- H at the Σ11 (113)[1-10] symmetric tilt grain boundary in fcc Au, one solute atom per 0.71 nm²: DFT-PBEsol (remark: the same calculation in r2SCAN missed its lab check) minimum segregation energy over all sites, relative to an interstitial site in bulk Au (negative if bound) -0.23 eV